Computed values

1. low-cristobalite SiO2(101) (single-silanol coverage: 4.9 nm⁻²), band of the Si-O stretch of O bonded to Hf and Si (mixed with the Hf-O stretch of O bonded to Hf and Si; one mode per cell) at the reacting site after the step O-Hf(OMe)3* + H2S → O-Hf(OMe)2(SH)* + MeOH (earlier: Hf(OMe)4 monomer binds at O-H and loses OMe as MeOH), cell area 1.6 nm²: rev-vdW-DF2 (remark: not checked against measurements; the product may have lower forms) integrated IR absorption intensity per cell, polarised along the surface normal 280 km/mol